First-principles data

r2SCAN+rVV10 run on Cd₂MnTe₃ [P3m1] finished: m*_DOS (electrons) = 0.16 m0, effective DOS N_c (T = 300 K) = 1.6e+18 per cm³, energy difference from the first conduction band to the next with the same spin = 0.48 eV, hole effective mass = 0.67 m0, hole density-of-states effective mass = 1.1 m0, N_V (300 K) = 3e+19 per cm³
r2SCAN run on CaCuLaS₂Se [Cmcm] finished: m*_DOS (electrons) = 1.2 m0, effective DOS N_c (T = 300 K) = 3.2e+19 per cm³, energy separation between the two lowest conduction bands = 0.26 eV, hole effective mass = 1.6 m0, hole density-of-states effective mass = 4.0 m0, N_V (300 K) = 2e+20 per cm³